Computed values

Q: What does DFT (r2SCAN) give for the (110) surface plane of Ga7Ni5Ho in Imm2 (NM calculation)?
A: The surface energy is 1.5 J/m2.

Q: What does r2SCAN+rVV10 give for BaVN2 in Cmce?
A: The energy of formation is -1.4 eV/atom.

Q: What does DFT (r2SCAN) give for spinel CuCo2Se4 in Fd-3m?
A: The shear modulus is 37 GPa and the Young's modulus is 100 GPa.

Task: estimate the hybrid DFT (HSE06) result for WTiO5 in C2/c.
Answer: energy of formation -2.5 eV/atom

Task: estimate the DD-RSH-CAM with spin-orbit coupling result for Cd2PCl2 in P21/c.
Answer: calculated band gap 2.9 eV

Q: What does r2SCAN+rVV10 give for the (310) surface plane of Be2MgTe3 in Cmc21?
A: The surface energy is 0.5 J/m2.

Task: estimate the r2SCAN+rVV10 result for In3Te2Se2 in P-3m1.
Answer: bulk modulus 27 GPa

Task: estimate the r2SCAN+rVV10 result for In2TeS2 in I41md.
Answer: electrons' least distance to the next band, among the states near their edge 0.55 eV, electron mass in the lightest direction 0.25 mₑ, electron mass in the heaviest direction 0.25 mₑ, distance from the electrons' edge to the other spin's 0.00 eV, electrons' distance to the next band at their edge 0.64 eV and holes' least distance to the next band, among the states near their edge 0.00 eV

Q: What does DFT (r2SCAN) give for Sc2Co3Si5 in C2/c?
A: The energy of formation is -0.7 eV/atom.

Task: estimate the r2SCAN+rVV10 result for K2HfSe3 in C2/m.
Answer: shear modulus 24 GPa and Young's modulus 59 GPa

Q: What does hybrid DFT (HSE06) give for IrSc7La8O24 in P-1?
A: The net moment is 0.0 μB/atom.

Task: estimate the DFT (r2SCAN) result for RhNi3Si4 in Pm.
Answer: energy of formation -0.6 eV/atom

Q: What does hybrid DFT (HSE06) give for MgSn7Nb8O28 in C2?
A: The volume is 15 Å³/atom.

Task: estimate the DFT (r2SCAN) result for Hf2GeP in P63/mmc.
Answer: density 10.03 g/cm³, energy above competing phases 22 meV/atom, cohesive energy 6.04 eV/atom and states at Fermi level 0.54 per eV per atom

Task: estimate the r2SCAN+rVV10 result for MgTe2O5 in Pbcn.
Answer: density 5.21 g/cm³, energy above competing phases 12 meV/atom and cohesive energy 4.29 eV/atom

Q: What does DFT (r2SCAN) give for the (10-17) surface plane of Ga2Nd2Te in R-3m?
A: The surface energy is 1.0 J/m2.

Task: estimate the DFT (r2SCAN) result for the (010) surface plane of Ir2Mo in Pnma.
Answer: adsorption energy of H2O by r2SCAN -0.91 eV, adsorption energy of NH3 by r2SCAN -1.31 eV and adsorption energy of H2O less that of NH3 by r2SCAN 0.406 eV

Task: estimate the r2SCAN+rVV10 result for a neutral vacant In site in InLaO in P4/nmm.
Answer: change of the net moment by a vacancy 0.00 μB

Q: What does DFT (r2SCAN) give for Ca2SrO3 in P-3m1?
A: The elongation of the equilibrium shape is 1.003, the flatness of the equilibrium shape is 1, the share of the equilibrium shape on its main form of face is 100 %, the mean surface energy of the equilibrium shape is 0.69 J/m², the formation energy of a 5 nm particle is -3.028 eV per atom and the sphericity of the equilibrium shape is 0.81.

Q: What does DFT (r2SCAN) give for Pd12PtCu6 in R-3?
A: The energy of formation is -0.1 eV/atom.

Task: estimate the DFT (r2SCAN) result for the (10-1) surface of Li3V6O16 in Pm (remark: on the second side of (10−1), next to Li and O).
Answer: energy of H2's fragments side by side in r2SCAN 1.31 eV

Task: estimate the DFT (r2SCAN) result for the (101) surface plane of ZnYAsO in P4/nmm.
Answer: surface energy 0.9 J/m2

Q: What does r2SCAN+rVV10 give for the (20-21) surface plane of Al5Ca in P6/mmm?
A: The work function is 3.6 eV.

Task: estimate the DFT (r2SCAN) result for the (101) surface plane of GaCa3As3 in Pnma.
Answer: surface energy 0.7 J/m2

Q: What does DFT (r2SCAN) give for the (130) surface plane of CuHo2KSe4 in Cmcm?
A: The surface energy is 0.5 J/m2.

Task: estimate the r2SCAN+D4 result for Si2Te in Cmcm.
Answer: barrier to sliding 4.89 meV/Å² and barrier to sliding, at the harder gap if there are two 4.89 meV/Å²

Task: estimate the DFT (r2SCAN) result for Ni12Fe3Nb in P4/mmm.
Answer: energy of formation -0.1 eV/atom

Task: estimate the r2SCAN+rVV10 result for Al5CoGd in Cmcm.
Answer: net moment 0.0 μB/atom

Q: What does DFT (r2SCAN) give for a neutral vacant Si site in chromium(II) orthosilicate in Fddd (Si-rich regime)?
A: The defect formation energy is 5.5 eV.

Q: What does the study of doping limits (r2SCAN, against HSE06's band edges) give for MoMg3O6 in R-3?
A: The p-type doping limit above the valence-band top is 2.05 eV and the n-type doping limit below the conduction-band bottom is 0.01 eV.

Task: estimate the hybrid DFT (HSE06) result for CaTa2O6 in Pnma (elements: metals).
Answer: energy of the cheapest swap of two unlike atoms 3.93 eV

Q: What does hybrid DFT (HSE06) give for In2Hg3Se6 in R3?
A: The calculated least direct gap is 0.95 eV and the calculated band gap with spin-orbit coupling is 0.81 eV.